formula & symmetry & case & functional & result \\
\hline
silver aluminum sulfide (AgAlS2) & Pna2_1, no. 33 & +3% uniaxial strain along [001] & DFT-r2SCAN & strain energy 5.082 meV per atom; uniaxial normal stress (compression negative) 2.611 GPa \\
TiSn4S4Se6 & P3m1, no. 156 & - & r²SCAN+D3(BJ) & atomic volume 24 Å3/atom \\
Ni3CoCa2 & C2/m, no. 12 & +2.4% uniaxial strain along [010] & DFT-HSE06 & near-Fermi-level density of states (DOS, window half-width ≈ 0.4 eV) 0.327 states/eV per atom; spin polarization P close to the Fermi level -18.86 %; largest on-site spin moment 1.919 μ_B \\
ZnFeIr2 & Fm-3m & - & PET-OMat-S (machine-learned potential) & bulk modulus B 236 GPa \\